Computed values

tetragonal Au5Al (P4/mmm, tetragonal) / MS1 / E_f: -0.2 eV/atom
tetragonal Li5PO (P4/mmm, tetragonal) / PBEsol+D3(BJ) (remark: doubtful: it includes the strain energy of another functional's geometry) / E_f: -1.1 eV/atom
monoclinic Tl2Pb2S3 (C2/m, monoclinic) / r²SCAN+rVV10+SOC / E_f: -0.5 eV/atom
monoclinic Ti2TaWC4 (P2/m, monoclinic) / MS0 (remark: doubtful: it includes the strain energy of another functional's geometry) / E_f: -0.6 eV/atom
tetragonal WVSi2 (P4mm, tetragonal) / RPA@r²SCAN / E_f: -0.3 eV/atom
cubic BNbO4 (F-43m, cubic) / MACE-MPA-0 (machine-learned potential) / E_f: -2.6 eV/atom
cubic sodium tetraselenoantimonate / r2SCAN meta-GGA / E_f: -0.9 eV/atom
orthorhombic MoZr2TiN4 (Pmm2, orthorhombic) / r²SCAN+SOC (remark: doubtful: it includes the strain energy of another functional's geometry) / E_f: -1.5 eV/atom
Ta3NbW4 (Cmmm) / r2SCAN meta-GGA / E_f: -0.1 eV/atom
tetragonal Rh2ZnIn (P4/mmm, tetragonal) / r2SCAN meta-GGA / E_f: -0.5 eV/atom
tetragonal HfCo2Si2 (I4/mmm, tetragonal) / MS0 / E_f: -0.7 eV/atom
trigonal Hf2Nb3N4 (P-3m1, trigonal) / r²SCAN+SOC / E_f: -1.4 eV/atom
trigonal In2Al2NP3 (P3m1, trigonal) / DFT-LDA / E_f: -0.3 eV/atom
orthorhombic In3GaAl2As6 (Pmm2, orthorhombic) / r2SCAN meta-GGA / E_f: -0.5 eV/atom
WGeSi (F222) / TM / E_f: -0.2 eV/atom
orthorhombic ordered Hg0.8Mg0.2Se0.4Te0.6 (Imm2, orthorhombic) / PET-OMat-S (machine-learned potential) / E_f: -0.3 eV/atom
tetragonal Ti2Pd2NiCuZn2 (P-4m2, tetragonal) / HSE06 hybrid DFT / E_f: -0.4 eV/atom
tetragonal ordered In0.4Ga0.6N (I-4m2, tetragonal) / r²SCAN+D3(BJ) / E_f: -0.4 eV/atom
tetragonal ZrWCoSi2 (I-4m2, tetragonal) / r2SCAN meta-GGA / E_f: -0.4 eV/atom
cubic Cr2Ir (Fd-3m, cubic) / r2SCAN meta-GGA / E_f: 0.0 eV/atom
orthorhombic La3LuS4 (Cmmm, orthorhombic) / DFT-LDA / E_f: -2.3 eV/atom
TaNi2Ag (P4/mmm) / HSE06 hybrid DFT / E_f: 0.0 eV/atom
orthorhombic Fr2LuAgI3Br3 (Fmm2, orthorhombic) / OFR2 / E_f: -1.6 eV/atom
monoclinic iron(II) diphosphate (C2/m, monoclinic) / DFT-LDA (remark: doubtful: it includes the strain energy of another functional's geometry) / E_f: -2.0 eV/atom
orthorhombic Pt3S (Cmcm, orthorhombic) / BEEF-vdW / E_f: 0.0 eV/atom
hexagonal CoBi (P6_3/mmc, hexagonal) / DFT-LDA / E_f: 0.1 eV/atom
orthorhombic Al2Te5 (Cmc2_1, orthorhombic) / r²SCAN+D3(BJ) / E_f: -0.4 eV/atom
AgBO2 (C2/m) / DFT-LDA (remark: doubtful: it includes the strain energy of another functional's geometry) / E_f: -1.7 eV/atom
B3P2Bi (P3m1) / PET-OMAD-S (machine-learned potential) / E_f: 0.2 eV/atom
Ga2AlSb3 (Pmm2) / DFT (PBEsol) / E_f: -0.1 eV/atom
hexagonal TiW3CN3 (P-6m2, hexagonal) / DFT (PBEsol) / E_f: -0.8 eV/atom
CsMg2Hg2As3 (Pmmm) / PBEsol+D3(BJ) / E_f: -0.5 eV/atom